Simulation summary

Calculations on BaTaP2 (R-3m) with r2SCAN yield a density of states within about 0.2 eV of the Fermi level of 0.551 states/eV per atom and a mean Fermi velocity of 4.313 10⁵ m/s. With PET-OMat-S (machine-learned potential), we obtain for SrNiSn2Ge (I4mm) (remark: without LO-TO splitting) a top optical phonon of 231 cm-1.